Na<sub>2</sub>TiO<sub>3</sub> (space group C2/c), (001) surface plane, 5.0 Å slab by HSE06 hybrid DFT -> ionization potential (IP) 5.72 eV
Y<sub>6</sub>Ni<sub>2</sub>Li<sub>3</sub>CuAl<sub>6</sub> (space group P-6) by GGA-PBEsol -> density 4.291 g/cm^3, nearest-neighbor distance averaged over all atoms 2.704 Å, cell parameter a 6.977 Å, unit cell dimension c 8.234 Å, average distance from Cu to its 9 nearest neighbors 2.849 Å, average distance from Li to its 9 nearest neighbors 2.919 Å
powellite (calcium molybdenum oxide), substitutional vanadium impurity at the Mo site, sublattice concentration 1/8 by r2SCAN meta-GGA -> cell parameter a 5.213 Å, unit cell dimension c 11.41 Å, mean distance between the dopant and its 4 nearest neighbours 1.721 Å, ΔV/V (per-atom volumes) -0.288 %
Ta<sub>4</sub>SiSe<sub>8</sub> (space group F-43m) by HSE06 hybrid DFT -> computed band gap E<sub>g</sub> 0.00 eV
PtSnNb2S8 (space group Pm), sheet, 2 layers by HSEsol -> average DOS within approximately ±0.2 eV of the Fermi level 0.251 states/eV per atom
TlHfSe2Cl (space group P21/m), (100) surface, 8.2 Å film by GGA-PBEsol -> electron affinity (EA) 4.05 eV
Ca<sub>8</sub>As<sub>5</sub>Se (space group I-4), point defect Si<sub>As</sub> (site 1 of 2), sublattice concentration 1/10 by r2SCAN meta-GGA -> substitution energy E<sub>sub</sub> 2.69 eV
ScTiCu<sub>4</sub>GaAl (space group P4/mmm), point defect V<sub>Al</sub>[0], pure-element reservoirs, 32-atom supercell by HSE06 hybrid DFT (remark: doubtful: it includes the strain energy of another functional's geometry) -> formation enthalpy 3.06 eV
YTi<sub>2</sub>Ga<sub>2</sub> (space group I4/mmm) by PET-OMat-S (machine-learned potential) (remark: without LO-TO splitting) -> highest-frequency Γ mode without LO–TO splitting 228 cm-1
Pb<sub>5</sub>S<sub>4</sub>Te (space group Immm), (100) surface plane, 8.5 Å slab by N12-SX -> computed minimum direct band gap 1.331 eV
gallium(III) antimonide, point defect Ru<sub>Ga</sub>, sublattice concentration 1/16 by PBEsol+DMFT -> largest screened d-shell local moment in the paramagnetic phase 0.327 Bohr magnetons, max. d-shell μ<sub>inst</sub> 1.426 Bohr magnetons
Au<sub>5</sub>Ag<sub>2</sub>Al (space group Pbam), (100) surface plane, 8.4 Å slab by HSE06 hybrid DFT -> work function 4.58 eV
PdZnF<sub>6</sub> (space group R-3), (11-20) surface plane, 5.0 Å slab by r2SCAN meta-GGA -> computed minimum direct band gap 1.764 eV
CuInSn (space group F-43m), (110) surface plane, 8.9 Å slab by HSE06 hybrid DFT (remark: doubtful) -> work function 4.30 eV
SrPbAl₂O₆ (space group Fm3̄m) by MACE-MPA-0 (machine-learned potential) (remark: doubtful: the cell and its end members may not have kept one structure) -> alloy formation enthalpy from the Pm-3m parent compounds SrAlO<sub>3</sub> and PbAlO<sub>3</sub> -14.61 meV/atom
In<sub>4</sub>Al<sub>2</sub>P<sub>3</sub>As<sub>3</sub> (space group R3), point defect Sn<sub>Al</sub> (site 2 of 2), sublattice concentration 1/4 by GGA-PBEsol -> computed energy of the lowest unoccupied state relative to the highest occupied state 0.000 eV
cubic perovskite BaMoO<sub>3</sub> by LAK -> volume 13.7 A^3/atom
Ga<sub>2</sub>PSb (space group C2/m), (010) surface plane, 3.7 Å slab by DFT-LDA -> work function 5.05 eV
Cr3Si-type trimolybdenum silicide, point defect In<sub>Si</sub>, 12.5% In substitution by GGA-PBEsol -> average DOS within approximately ±0.4 eV of the Fermi level 0.491 states/eV per atom
D022 titanium trialuminide (space group I4/mmm), point defect Mg<sub>Ti</sub>, 20% Mg substitution by GGA-PBEsol -> average DOS within approximately ±0.4 eV of the Fermi level 0.401 states/eV per atom
Sc<sub>2</sub>PtPd, (110) slab, ~9 Å thick, outermost Pd replaced by Li by DFT-LDA -> average DOS within approximately ±0.2 eV of the Fermi level 0.879 states/eV per atom
La2Ni2Sn (space group P4/mbm) by r2SCAN meta-GGA -> volume 22.4 A^3/atom
NdO2 (space group C2/m), (010) surface, 6.0 Å film by GGA-PBEsol -> nearest-neighbor distance averaged over all atoms 2.029 Å, film thickness t from the outermost nuclear positions 3.827 Å, shortest interatomic distance 1.454 Å
NbAu (space group P4/mmm) by PET-OMat-S (machine-learned potential) -> arithmetic mean of the Voigt and Reuss shear moduli 69.77 GPa, aggregate Young's modulus Y (VRH) 184.7 GPa, c<sub>11</sub> 243.5 GPa, c<sub>12</sub> 132.3 GPa, c<sub>13</sub> 139.2 GPa, c<sub>33</sub> 263.6 GPa